Simulation summary

## β-BaCu$_{2}$S$_{2}$
r²SCAN results
density ρ: 5.71 g/cm³
cohesive energy: 4.26 eV/atom

## rhombohedral Sc$_{2}$NH (R$\bar{3}$m, #166)
PBE results
density ρ: 3.70 g/cm³
formation energy with respect to competing phases: 64 meV atom⁻¹
cohesive energy: 5.09 eV/atom
total density of states (TDOS) at E$_{F}$: 0.63 per eV per atom

## hexagonal LiAlC (P6$_{3}$mc, #186)
r²SCAN results
density ρ: 2.59 g/cm³
formation energy with respect to competing phases: 170 meV atom⁻¹
cohesive energy: 4.32 eV/atom

## HgMoO4 (I41/a)
r²SCAN results
density ρ: 7.68 g/cm³
formation energy with respect to competing phases: 33 meV atom⁻¹
cohesive energy: 4.45 eV/atom